In₂NbO₃ [Cmcm]
functional: r²SCAN
calculated E_gap: 0.00 eV

ZrVSbO₇ [P2₁]
functional: r²SCAN+rVV10
calculated E_gap: 3.69 eV

LaSc₃InN₅ [P3]
functional: r²SCAN
calculated E_gap: 0.54 eV

Pb₅SnO₈ [P2/m]
functional: r²SCAN+rVV10
calculated E_gap: 1.85 eV

monazite-type calcium selenate
functional: DD-r²SCANH with spin-orbit coupling
calculated E_gap: 7.89 eV

BaCuCl₄ [Cmc2₁]
functional: HSE06
calculated E_gap: 2.37 eV

LaMnHfO₅ [Pc]
functional: r²SCAN+U
calculated E_gap: 1.40 eV

cubic germanium telluride
functional: HSE06
calculated E_gap: 0.42 eV
experiment: GeTe (amorphous): optical gap = 0.5 eV (300 K, photon energy where absorption coefficient is 100 cm-1, optical absorption)

magnesium metasilicate [C2/m]
functional: HSE06
calculated E_gap: 6.63 eV
experiment: MgSiO3 (enstatite, Pbca): band gap = 8.8 eV (300 K, normal-incidence specular reflectance)

Li₇CdMn₆Se₇Br₇ [P3]
functional: r²SCAN+U+rVV10
calculated E_gap: 2.89 eV

TlAsO3 [R-3]
functional: HSE06
calculated E_gap: 3.82 eV

Ti2W5Fe6 [R-3m]
functional: r²SCAN
calculated E_gap: 0.00 eV